Computed values

| crystal | symmetry | method | result |
|---|---|---|---|
| CoCuGe | P4/nmm, tetragonal | r2SCAN meta-GGA | total magnetic moment per atom 0.00 μ_B/atom |
| ZrN on 2.3 nm HfO2 and 0.7 nm SiO2, cap plane with 1 Ti and 1 Zr, oxygen plane with 3 vacant, contact plane with 4 vacant, second plane with 3 O | - | PBEsol interface line-up with HSE06 oxide band edges | EWF 4.03 eV |
| beryllium-doped BP with a dopant concentration of 10^18.1 cm⁻³, annealed at 700 °C after growth at 1100 °C, an anion share of 0.5 and a hydrogen partial pressure of 10^−1 bar | - | VASP (PBEsol with hybrid band edges) | log10 of the p-type carrier density in 1/cm³ 17.87; acceptor ionization energy 0.0792 eV; log10 concentration at the solubility limit (at./cm³) 18.90; thermodynamic supersaturation -0.414 eV |
| HScY$_{3}$ | Pm$\bar{3}$m, cubic | r2SCAN+rVV10 | total magnetic moment per atom 0.00 μ_B/atom |